First-principles data

gaseous Zn(Me-amd)⁻, singlet, rearranged, anion of: (N,N'-dimethylacetamidinato)zinc
functional: ωB97X-D3(BJ)
d<sub>min</sub>(Zn–N): 2.181 angstrom